Simulation summary

CaY2GeCl4 in P-3m1, gap: G0W0, wavelength: 1064, thickness: 500; r2SCAN with independent particles and G0W0's gap; electronic contribution to the relative permittivity at the independent-particle level: 6.65
HgIn2Se2 in P-3m1; r2SCAN+rVV10 with independent particles and HSE06's gap; electronic contribution to the relative permittivity at the independent-particle level: 8.36; polarization anisotropy of the absorption onset: 1.07 eV; theoretical maximum solar cell efficiency for a film 500 nm thick: 28.6 %; optical absorption coefficient α at 589 nm: 3.41 per μm
Na4ZnPCl3 in P63/mmc; r2SCAN+rVV10 with independent particles and HSE06's gap; electronic contribution to the relative permittivity at the independent-particle level: 3.93; polarization anisotropy of the absorption onset: 2.55 eV; theoretical maximum solar cell efficiency for a film 500 nm thick: 11.5 %; optical absorption coefficient α at 589 nm: 0.00 per μm
cubic K3 Se4 Ta1 in I-43m, no. 217; r2SCAN+rVV10 with independent particles and HSE06's gap; electronic contribution to the relative permittivity at the independent-particle level: 4.66; Abbe coefficient: 7.5; polarization anisotropy of the absorption onset: 0.00 eV; theoretical maximum solar cell efficiency for a film 500 nm thick: 6.8 %; optical absorption coefficient α at 589 nm: 0.00 per μm
trigonal Na2 Rb6 S9 Sb2 in P-3m1, no. 164; an independent-particle absorption spectrum (r2SCAN, shifted to HSE06's gap); electronic contribution to the relative permittivity at the independent-particle level: 3.22; zero-frequency birefringence at the independent-particle level: 0.040; static refractive index in the independent-particle approximation: 1.80; calculated absorption onset relative to the band gap: 1.27 eV
Li2TcN3 in Cmc21; r2SCAN with independent particles and HSE06's gap; electronic contribution to the relative permittivity at the independent-particle level: 6.74; polarization anisotropy of the absorption onset: 0.21 eV; theoretical maximum solar cell efficiency for a film 500 nm thick: 7.7 %; optical absorption coefficient α at 589 nm: 0.00 per μm
orthorhombic Li1 Sb1 Sr1 in Pnma, no. 62, gap: HSE06, wavelength: 589, thickness: 500; r2SCAN+rVV10 with independent particles and HSE06's gap; electronic contribution to the relative permittivity at the independent-particle level: 8.63
Sb2As2Se5I2 in C2, gap: HSE06, wavelength: 589, thickness: 500; r2SCAN+rVV10 with independent particles and HSE06's gap; electronic contribution to the relative permittivity at the independent-particle level: 9.94